Simulation summary

r2SCAN+U run on CaFe5O15Sr4 [P4/m, no. 83] finished: number of electrons in occupied 3d states per Fe atom = 5.6, occupied Fe 3d band centre relative to E_F = -6.12 eV, number of electrons in occupied 2p states per O atom = 5.1, occupied O 2p band centre relative to E_F = -2.71 eV
r2SCAN run on La2PdPt4Zn3 [P-4m2] finished: number of electrons in occupied 5d states per Pt atom = 9.1, occupied Pt 5d band centre relative to E_F = -3.27 eV, number of electrons in occupied 3d states per Zn atom = 9.9, occupied Zn 3d band centre relative to E_F = -7.32 eV
r2SCAN run on B3CdKO6 [C2/c, no. 15] finished: number of electrons in occupied 3p states per K atom = 6.0, barycentre of the filled part of the K 3p band referenced to the valence band edge E_v = -11.15 eV, number of electrons in occupied 4d states per Cd atom = 9.9, barycentre of the filled part of the Cd 4d band referenced to the valence band edge E_v = -5.73 eV, number of electrons in occupied 2p states per B atom = 1.1, barycentre of the filled part of the B 2p band referenced to the valence band edge E_v = -4.80 eV
r2SCAN run on Ga2Ni2Zr [P4/nmm, no. 129] finished: number of electrons in occupied 4p states per Ga atom = 2.5, occupied Ga 4p band centre relative to E_F = -3.31 eV